At the PBE0-D3(BJ)/SMD//B3LYP-D4 with 12 explicit outer waters level, the aqueous equilibrium [Zr(H2O)8]⁴⁺ ⇌ [Zr(OH)(H2O)6]³⁺ + H2O + H⁺ (remark: the same calculation in ωB97M-V/SMD missed its lab check; the method's mean absolute error on like measurements is 2.2 log units; a structure keeps a stray imaginary mode) shows an acid dissociation constant (pKa) at 25 °C of -4.3.
According to LC-ωPBE-D3(BJ)/SMD//B3LYP-D4 with no outer waters and a literature proton hydration energy, the acid dissociation [ZrCl(OH)3(H2O)2] ⇌ [ZrCl(OH)4(H2O)]⁻ + H⁺ in water (remark: the same calculation in ωB97M-V/SMD missed its lab check; the method's mean absolute error on like measurements is 4.1 log units) has an acid dissociation constant (pKa) at 25 °C of 9.1.
According to ωB97M-V/SMD//B3LYP-D4 with 12 explicit outer waters, the ionization equilibrium [NbO(O2)(OH)2(H2O)2]⁻ ⇌ H⁺ + [NbO(O2)(OH)3(H2O)]²⁻ in water (ligand, in any protonation state: peroxide) (remark: this method missed its lab check; the method's mean absolute error on like measurements is 1.6 log units) has an acid dissociation constant (pKa) at 25 °C of 9.0 and a standard reaction Gibbs energy at 25 °C of 51.5 kJ mol⁻¹.
At the PBE0-D3(BJ)/SMD//B3LYP-D4 with no outer waters and a literature proton hydration energy level, the acid–base equilibrium [Cd(C2H3N3)(H2O)5]²⁺ ⇌ H⁺ + [Cd(C2H2N3)(H2O)5]⁺ in aqueous medium (ligand, in any protonation state: 1,2,4-triazole) (remark: the same calculation in ωB97M-V/SMD missed its lab check; the method's mean absolute error on like measurements is 4.1 log units) shows an acid dissociation constant (pKa) at 25 °C of 8.0.
According to PBE0-D3(BJ)/SMD//B3LYP-D4 with no outer waters and a literature proton hydration energy, the acid dissociation [Ti(C6H4O2)(OH)2(H2O)2] ⇌ [Ti(C6H4O2)(OH)3(H2O)]⁻ + H⁺ in water (ligand, in any protonation state: catecholate) (remark: the same calculation in ωB97M-V/SMD missed its lab check; the method's mean absolute error on like measurements is 4.1 log units) has an acid dissociation constant (pKa) at 25 °C of 5.6.
At the ωB97M-V/C-PCM//B3LYP-D4 with no outer waters and a literature proton hydration energy level, the acid–base equilibrium [HfF(OH)(H2O)5]²⁺ ⇌ H⁺ + [HfF(OH)2(H2O)4]⁺ in aqueous medium (remark: the same calculation in ωB97M-V/SMD missed its lab check) shows an acid dissociation constant (pKa) at 25 °C of -7.9.
According to ωB97M-V/SMD//B3LYP-D4 with 12 explicit outer waters plus a DLPNO-CCSD(T) correction found without them, the deprotonation of aqueous C4H6NO4⁻ to give C4H5NO4²⁻ and H⁺ (ligand, in any protonation state: iminodiacetate) (remark: the method's mean absolute error on like measurements is 1.0 log units; a structure keeps a stray imaginary mode) has an acid dissociation constant (pKa) at 25 °C of 9.5.
At the PBE0-D3(BJ)/SMD//B3LYP-D4 with no outer waters and a literature proton hydration energy level, the ionization equilibrium C2H8O7P2 ⇌ H⁺ + C2H7O7P2⁻ (aqueous) (ligand, in any protonation state: 1-hydroxyethane-1,1-diphosphonate) (remark: the same calculation in ωB97M-V/SMD missed its lab check; the method's mean absolute error on like measurements is 3.8 log units) shows an acid dissociation constant (pKa) at 25 °C of -1.5.
At the ωB97M-V/SMD//B3LYP-D4 with 12 explicit outer waters level, the aqueous-phase conversion of [YF2(H2O)6]⁺ to [YF2(OH)(H2O)5] with release of H⁺ (remark: this method missed its lab check; the method's mean absolute error on like measurements is 1.6 log units) shows an acid dissociation constant (pKa) at 25 °C of 10.0 and a standard reaction Gibbs energy at 25 °C of 56.9 kJ mol⁻¹.
According to PBE0-D3(BJ)/SMD//B3LYP-D4 with no outer waters and a literature proton hydration energy, the reaction [Ru(C3H4N2)(H2O)5]³⁺ ⇌ [Ru(C3H4N2)(OH)(H2O)4]²⁺ + H⁺ in aqueous solution (ligand, in any protonation state: imidazole) (remark: the same calculation in ωB97M-V/SMD missed its lab check; the method's mean absolute error on like measurements is 4.1 log units) has an acid dissociation constant (pKa) at 25 °C of -4.9.
According to LC-ωPBE-D3(BJ)/SMD//B3LYP-D4 with no outer waters and a literature proton hydration energy, the ionization equilibrium [MoO2(O2)(OH)]⁻ ⇌ H⁺ + [MoO3(O2)]²⁻ in water (ligand, in any protonation state: peroxide) (remark: the same calculation in ωB97M-V/SMD missed its lab check; the method's mean absolute error on like measurements is 4.1 log units) has an acid dissociation constant (pKa) at 25 °C of 13.8.
At the DLPNO-CCSD(T)/CBS//B3LYP-D4 plus ωB97M-V/SMD solvation with no outer waters and a literature proton hydration energy level, the aqueous equilibrium [Ge(C4H4O6)(OH)3(H2O)]⁻ ⇌ [Ge(C4H3O6)(OH)3]²⁻ + H2O + H⁺ (ligand, in any protonation state: L-tartrate) (remark: the same calculation in ωB97M-V/SMD missed its lab check; the method's mean absolute error on like measurements is 4.4 log units) shows an acid dissociation constant (pKa) at 25 °C of 0.2.
At the r2SCAN-D4/SMD//B3LYP-D4 with 12 explicit outer waters level, the acid dissociation [VO2(C2H4O2)(H2O)3]⁺(aq) ⇌ [VO(C2H3O2)(OH)2(H2O)](aq) + H2O + H⁺(aq) (ligand, in any protonation state: acetate) (remark: the same calculation in ωB97M-V/SMD missed its lab check; the method's mean absolute error on like measurements is 2.6 log units) shows an acid dissociation constant (pKa) at 25 °C of 0.0.
According to ωB97M-V/C-PCM//B3LYP-D4 with no outer waters and a literature proton hydration energy, the acid dissociation [Y(HO2)2(H2O)5]⁺(aq) ⇌ [Y(HO2)2(OH)(H2O)3](aq) + H2O + H⁺(aq) (ligand, in any protonation state: peroxide) (remark: the same calculation in ωB97M-V/SMD missed its lab check) has an acid dissociation constant (pKa) at 25 °C of 8.6.
At the DLPNO-CCSD(T)/CBS//B3LYP-D4 plus ωB97M-V/SMD solvation with no outer waters and a literature proton hydration energy level, the reaction [Zn(C6H4O2)(H2O)4] ⇌ [Zn(C6H4O2)(OH)(H2O)]⁻ + 2 H2O + H⁺ in aqueous solution (ligand, in any protonation state: catecholate) (remark: the same calculation in ωB97M-V/SMD missed its lab check; the method's mean absolute error on like measurements is 4.4 log units) shows an acid dissociation constant (pKa) at 25 °C of 5.8.
At the ωB97M-V/C-PCM//B3LYP-D4 with no outer waters and a literature proton hydration energy level, the aqueous equilibrium HNCS ⇌ NCS⁻ + H⁺ (ligand, in any protonation state: thiocyanate) (remark: the same calculation in ωB97M-V/SMD missed its lab check) shows an acid dissociation constant (pKa) at 25 °C of -2.6.